First-principles data

1. cubic BAs (space group No. 216), indium substitutional on boron (In(B)), uncharged: HSE06 (remark: from a small supercell, whose images affect the defect strongly) separation between the indium atom and each of its 4 nearest arsenic atoms 2.40 Å, spring constant along the In–As axis for each of the 4 nearest As atoms 13.7 eV/Å²